First-principles data

We ran PBEsol on r²SCAN geometries on Fe on C's site in Ta2C in P-3m1 (rich limits set by the pure elements or spontaneous vacancies, ignoring other compounds) (remark: not checked against measurements) and found that its solution energy of Fe under Ta-rich conditions, relative to bulk Fe is 4.35 eV and its solution energy of Fe under C-rich conditions, relative to bulk Fe is 6.34 eV.
We ran HSE06 on a missing Ga atom neighboring a Si substitutional on Ga (v_{Ga}–Si_{Ga}) in wurtzite GaN in P6₃mc (net spin 1 μB at charge +1 and 2 μB at charge 0) (remark: the spin is unsure; may be a broken-symmetry spin state; such energies were too low in their lab check) and found that its vertical emission energy for radiative electron capture at charge state +1 is 1.78 eV, its vertical defect-to-conduction-band transition energy, initial charge 0 is 2.86 eV, its vertical emission energy for radiative hole capture at charge state 0 is 0.35 eV and its E_abs for hole photoemission to the valence band from q = +1 (vertical) is 1.43 eV.